Calculated properties

PBEsol gives ε-iron monosilicide a volume of 10.7 Å³ per atom.
PBEsol gives Co2FeMn2Ni7 in Pm a volume of 10.6 Å³ per atom.